Computed values

## OH* → H* + O* on Rh(111)
harmonic transition-state theory on RPBE//rev-vdW-DF2 results
log10 of the rate constant of the forward reaction in s⁻¹ at 200 °C: 4.6
log10 of the rate constant of the forward reaction in s⁻¹ at 300 °C: 6.1
log10 of the rate constant of the forward reaction in s⁻¹ at 400 °C: 7.1
log10(k<sub>rev</sub>/s⁻¹) at 300 °C, per site at unit coverages: 3.1